formula  system  theory  remark  final-state length of the newly formed Si–F bond [Å]  final-state length of the newly formed O–H bond [Å]
amorphous SiO2 surface bearing 4.1 Si-CH3 groups per square nanometer  etch step (*O)2Si(CH3)2 + HF(g) + NH3(g) → (*O)SiF(CH3)2 + *OH + NH3(g) (HF breaking the Si-O back bond, with NH3 as the proton's relay), Si site with initial bond lengths Si-O 1.64, 1.65 Å and Si-C 1.84, 1.85 Å, breaking the 1.64 Å bond, 1.45 nm² cell  r2SCAN+rVV10  may include the release of crowding strain; one patch of a glass that a learned potential made; one site of one small amorphous model  1.62  0.97